Computed values

* orthorhombic AuCaSr2 (Pnma), (010) facet, 10.3 Å slab: PET-OMAD-S (machine-learned potential) specific surface energy 0.32 J m-2
* hexagonal GST147 (P-3m1), Pt_Sb (site 1 of 2), on 1 of 16 sublattice sites: rVV10 (remark: doubtful) total magnetization of the cell 0.487 μ_B, maximum local spin moment 0.099 μ_B
* Fe5Al3 (Im-3m), Ga substituting for Al, 1 in 12: PBEsol+DMFT maximum long-time d-shell magnetic moment in the paramagnetic phase 2.133 μ_B, instantaneous d-shell moment (maximum over sites) 2.483 μ_B
* tetragonal Ca2SrBa9 (P4/mmm): DFT (PBEsol) DOS near EF (about ±0.4 eV) 1.390 states/eV per atom
* rhombohedral ScBiTe3 (R3m): PET-OMat-S+D3(BJ) (machine-learned potential) volume per atom 30.0 Å^3/atom
* NiMoB2, slab model of the (001) surface, ~13 Å thick, indexed on the ordered crystal's axes: DFT (PBEsol) lattice parameter a 3.102 Å, cell length b 5.270 Å, nearest-neighbor distance averaged over all atoms 1.972 Å, thickness t measured between outermost atomic centres 12.37 Å
* tetragonal Sn4NiIr (P4/mmm), (101) facet, 14.5 Å slab: r2SCAN+rVV10 DOS near EF (about ±0.2 eV) 0.306 states/eV per atom
* monoclinic PbGe2F6 (C2/m), V_F^0 (site 1 of 2), supercell size: 36 atoms: DFT (LDA) total magnetization of the cell 1 μ_B, maximum local spin moment 0.116 μ_B
* monoclinic NiLa2 (C2/m), V_Ni^0, supercell size: 30 atoms: hybrid DFT (HSE06) DOS near EF (about ±0.4 eV) 0.949 states/eV per atom
* CoNi2Ga3 (P4/mmm): DFT (r2SCAN) volume per atom 11.8 Å^3/atom
* rhombohedral BiNa2Cs (R-3m): Hartree-Fock theoretical largest gap near EF 4.595 eV, theoretical highest occupied to lowest unoccupied eigenvalue gap 4.595 eV
* monoclinic Nb4AsP3 (Pm), V_Nb^0 (site 6 of 8), supercell size: 32 atoms, reference: pure elements: r2SCAN+D3(BJ) formation enthalpy 4.69 eV
* Sr2HgGe (Fm-3m), (110) surface, 8.2 Å film: r2SCAN+SOC specific surface energy 0.65 J m-2
* monoclinic CoSc2Si2 (C2/m), V_Sc^0 (6-fold site), supercell size: 30 atoms, reference: pure elements: GAM (remark: doubtful: it includes the strain energy of another functional's geometry) formation enthalpy 4.04 eV
* tetragonal CeTeCl (P4/nmm), (001) facet, 8.1 Å slab: hybrid DFT (HSE06) magnetic moment per atom 0.33 μB per atom
* Pd2InO4 (C2/c): hybrid DFT (HSE06) DOS near EF (about ±0.4 eV) 0.104 states/eV per atom
* karrooite (magnesium dititanate): HISS theoretical largest gap near EF 5.351 eV, theoretical highest occupied to lowest unoccupied eigenvalue gap 5.351 eV [measured: band gap = 3.4 eV (pseudobrookite)]
* monoclinic Al2InNiRh2Hf3 (Cm): WC DOS near EF (about ±0.4 eV) 0.493 states/eV per atom
* hcp Al (P63/mmc): DFT (LDA) DOS near EF (about ±0.4 eV) 0.440 states/eV per atom
* tetragonal TlCu4S3 (P4/mmm): HISS DOS near EF (about ±0.4 eV) 0.343 states/eV per atom
* LiScC2O6 (R-3), B substituting for C, 1 in 8: DFT (PBEsol) total magnetization of the cell 0.999 μ_B, maximum local spin moment 0.119 μ_B
* rutile-type ruthenium oxide, H_O, on 1 of 16 sublattice sites: hybrid DFT (HSE06) (remark: doubtful: it includes the strain energy of another functional's geometry) substitutional energy 2.28 eV
* cubic Hf3Si (Pm-3m), (111) facet, 9.7 Å slab: DFT (PBEsol) DOS near EF (about ±0.2 eV) 0.972 states/eV per atom
* orthorhombic SnIn2O5 (Cmcm), (001) facet, 5.2 Å slab: SG4 E_vac − E_CBM 4.52 eV
* Cs2CuMnI5Cl (Fmm2): r2SCAN+rVV10 (remark: doubtful: the cell and its end members may not have kept one structure) enthalpy of mixing ΔH_mix from the I4/mmm end members Cs2CuMnCl6 and Cs2CuMnI6 6.385 meV/atom
* monoclinic PdAg2F4 (P21/c), (010) facet, 13.1 Å slab: hybrid DFT (HSE06) E_vac − E_CBM 4.09 eV
* AgCuHgSiS4 (I-4): r2SCAN+D3(BJ)-ATM theoretical Eg (direct) 0.656 eV
* monoclinic ScSbSe3 (P21/m), free-standing 2D crystal, thickness of 2 layers: HSE06+D3 valence band maximum below the vacuum level 5.62 eV
* Sc4InAl2N7 (Cm), neutral N vacancy (site 5 of 7), 42-atom cell, from the pure elements: DFT (r2SCAN) formation enthalpy 3.74 eV
* InAl2PSb2 (P3m1): r2SCAN+SOC (remark: doubtful: it includes the strain energy of another functional's geometry) heat of formation -0.26 eV/atom
* AlGa3S4I4 (Cm): r2SCAN+D3(BJ) D_calc 4.086 g/cm^3, nearest-neighbor distance averaged over all atoms 2.356 Å, lattice parameter a 10.29 Å, cell length b 7.635 Å, c 9.022 Å, lattice parameter β (conventional cell) 90.20 deg
* AlRhRuNb, slab model of the (110) surface, ~8 Å thick: DFT (r2SCAN) E_vac − EF 4.46 eV